DFT results

According to mBEEF, NbMoB$_2$ (Amm2) (on the lattice of CrMoB2) has a density of states within about 0.2 eV of the Fermi level of 0.320 states/eV per atom and a mean Fermi velocity of 6.574 10⁵ m/s. According to LDA, NbS (P-6m2) (-2% biaxial strain in the (10-10) plane) has a density of states within about 0.2 eV of the Fermi level of 0.596 states/eV per atom and a mean Fermi velocity of 5.752 10⁵ m/s. At the rev-vdW-DF2 level, FeCl$_2$F$_6$ (R$\bar{3}$) shows a density of states within about 0.2 eV of the Fermi level of 0.575 states/eV per atom, a spin polarisation near the Fermi level of 97.03 % and a largest spin moment on one atom of 2.242 μB. According to HSE06, Sc5Co4Ge (P4/mmm) has a density of states within about 0.2 eV of the Fermi level of 0.286 states/eV per atom, a spin polarisation near the Fermi level of 5.44 % and a largest spin moment on one atom of 1.659 μB. According to r2SCAN, ZrAg$_6$Al (P4/mmm) has a density of states within about 0.2 eV of the Fermi level of 0.340 states/eV per atom, an elastic constant C11 of 176.7 GPa, an elastic constant C12 of 35.90 GPa, an elastic constant C13 of 95.15 GPa, an elastic constant C33 of 158.7 GPa and an elastic constant C44 of 43.96 GPa. According to LDA, Co$_5$Ir (P4/mmm) has a density of states within about 0.2 eV of the Fermi level of 1.365 states/eV per atom, a spin polarisation near the Fermi level of -29.68 % and a largest spin moment on one atom of 1.592 μB. At the M06-SX level, B1 YSe (+1.6% uniaxial strain along [001], other dimensions held) shows a density of states within about 0.2 eV of the Fermi level of 0.404 states/eV per atom, a mean Fermi velocity of 10.44 10⁵ m/s, an energy relative to the unstrained cell of 3.321 meV/atom and a uniaxial stress, positive in tension of 3.013 GPa. According to r2SCAN, BaRuGeO$_6$ (P312) has a density of states within about 0.2 eV of the Fermi level of 0.402 states/eV per atom, a spin polarisation near the Fermi level of 99.44 % and a largest spin moment on one atom of 1.424 μB.